Computed values

When the (100) surface plane of ZrO2 (P42/nmc) (thickness t = 5.4 Å) is calculated with HSEsol, the computed band gap Eg is 4.05 eV. Experiment gives bulk ZrO2 (tetragonal, P42/nmc) a band gap of 5.8 eV. When the (10-10) surface plane of wurtzite InN (thickness t = 12.2 Å) is calculated with GGA-PBEsol, the ionization potential is 5.19 eV.